First-principles data

| Formula | Space group | System | Theory | Remark | Net spin moment of the cell [μB] | Largest spin moment on one atom [μB] |
|---|---|---|---|---|---|---|
| ordered Ga0.75Al0.25N | Cm, no. 8 | neutral vacancy on the Ga sublattice (site 3 of 6), 32-atom supercell | GGA-PBE | - | 2.999 | 0.482 |
| ordered AlP0.75As0.25 | Amm2, no. 38 | neutral vacancy on the P sublattice (site 1 of 2), 32-atom supercell | GGA-PBE | doubtful | 0.330 | 0.026 |